{"formula": "Al1 In3 N3 Sb1", "sg": "P3m1", "xc": "HSE06", "remark": "doubtful: it includes the strain energy of another functional's geometry", "formation energy [eV per atom]": -0.19}
{"formula": "Ag4 Cl5 Cu1", "sg": "R3m", "xc": "MACE-MPA-0 (machine-learned potential)", "formation energy [eV per atom]": -0.53}
{"formula": "TaAg", "sg": "Pm-3m", "case": "on the lattice of TaRu", "xc": "SCAN", "density of states within about 0.2 eV of the Fermi level [states/eV per atom]": 0.477, "mean Fermi velocity [10⁵ m/s]": 3.679}
{"formula": "Al4 N3 P1", "sg": "Amm2", "xc": "PET-OMat-S (machine-learned potential)", "elastic Debye temperature [K]": 725.2}
{"formula": "In2 Nb5 Sn1", "sg": "I4/mmm", "xc": "r2SCAN", "density [g/cm³]": 8.847, "mean distance to the nearest neighbour [Å]": 2.907, "lattice constant a [Å]": 4.111, "lattice constant c [Å]": 18.05, "mean distance from the Nb site to its 12 nearest neighbours [Å]": 3.002}
{"formula": "Fe2Si8As3P5", "sg": "P1", "case": "P1 order with 42% unlike pairs", "xc": "PBEsol", "calculated smallest direct gap [eV]": 1.089}
{"formula": "zinc nitride", "sg": "Fmmm", "xc": "PET-MAD-S 1.6 (machine-learned potential)", "lowest optical phonon at the zone centre (negative if imaginary) [cm⁻¹]": 113.4}
{"formula": "In3 Ni4 Sb1 Sn2", "sg": "P3m1", "case": "-2.4% equibiaxial strain in (0001)", "xc": "CHGNet 0.3.0 (machine-learned potential)", "volume [Å³ per atom]": 19.0}
{"formula": "vanadium oxyphosphate", "sg": "P4_2/mbc", "case": "+2% uniaxial deformation along [001]", "xc": "vdW-DF3-opt1", "mean electron effective mass [electron masses]": 2.92}
{"formula": "C1 N2 Nb2 Ta1", "sg": "P3m1", "case": "at the lattice parameters of TaW2CN2", "xc": "r2SCAN", "density of states within about 0.2 eV of the Fermi level [states/eV per atom]": 0.369}
{"formula": "TiNbCo4", "sg": "R3m", "xc": "PBEsol", "density of states within about 0.4 eV of the Fermi level [states/eV per atom]": 1.442, "spin polarisation near the Fermi level [%]": -6.20, "largest spin moment on one atom [μB]": 0.249, "energy relative to the F-43m order [meV/atom]": 0.818}
{"formula": "CuFeBr2I2", "sg": "P1", "xc": "PBEsol", "bulk modulus [GPa]": 9}
{"formula": "Co5 Fe1 Ga6", "sg": "Immm", "xc": "r2SCAN", "density of states within about 0.4 eV of the Fermi level [states/eV per atom]": 0.406}
{"formula": "Ca2 Mg1 S7 Si2", "sg": "P-42_1m", "xc": "r2SCAN", "mean electron effective mass [electron masses]": 0.61}
{"formula": "ordered Mg0.2Zn0.8S0.2Se0.8", "sg": "I-4m2", "xc": "r2SCAN", "hole mass (harmonic mean over directions) [m_e]": 0.364}
{"formula": "Al1 Hf2 N5 Ti1 W1", "sg": "Imm2", "case": "+1% uniaxial deformation along [010]", "xc": "PET-OMat-S (machine-learned potential)", "energy relative to the unstrained cell [meV/atom]": 1.500, "uniaxial stress, positive in tension [GPa]": 4.525}
{"formula": "La1 P2 Sc1", "sg": "R-3m", "case": "at the lattice parameters of LaYP2", "xc": "r2SCAN+rVV10", "density of states within about 0.2 eV of the Fermi level [states/eV per atom]": 0.064}
{"formula": "tetradymite-type Bi2Te2Se", "case": "-0.75% uniaxial deformation along [1-100]", "xc": "DD-r2SCANH", "calculated band gap [eV]": 0.68, "lab value": "Bi2Te2Se (R-3m): band gap = 0.3 eV (n-type)"}
{"formula": "Ca1 O6 S1 Zr1", "sg": "P312", "xc": "PBEsol", "bulk modulus [GPa]": 115}
{"formula": "ordered Hf0.5Ti0.5S2", "sg": "P-3m1", "xc": "r2SCAN+D3(BJ)", "volume [Å³ per atom]": 20.7}
{"formula": "Ga1 In5 P6", "sg": "P3m1", "xc": "GFN1-xTB (tight binding)", "volume [Å³ per atom]": 25.8}
{"formula": "Ir6 Mo1 Nb1", "sg": "P-6m2", "case": "+2.4% uniaxial deformation along [1-100]", "xc": "r2SCAN", "remark": "doubtful: the average over energy may be far from the value at the Fermi level itself, and can even change the other way", "density of states within about 0.2 eV of the Fermi level [states/eV per atom]": 0.471}
{"formula": "zirconium(IV) sulfide", "sg": "R-3m", "xc": "HSE06", "calculated band gap [eV]": 1.53, "lab value": "ZrS2 (P-3m1): band gap = 1.68 eV (n-type)"}
{"formula": "Zr4TiS5", "sg": "C2/m", "xc": "PBEsol", "volume [Å³ per atom]": 18.5}